| Compound | Symmetry | Functional | Result |
|---|---|---|---|
| Ag2 Ga4 Zr3 | C2/m | r2SCAN meta-GGA | mean Zr Bader volume 15.8 Å³; mean Ag Bader volume 20.4 Å³; mean Ga Bader volume 18.6 Å³ |
| Ag1 F7 Rh1 | Pnma | r²SCAN shifted to the HSE06 gap | zero-frequency electronic refractive index 2.09; ε_∞ 4.38; refractive index n (λ = 589 nm) 2.84; birefringence in the long-wavelength limit 0.484; optical birefringence at 589 nm 1.007; direct absorption onset at α = 1 μm⁻¹ 1.96 eV |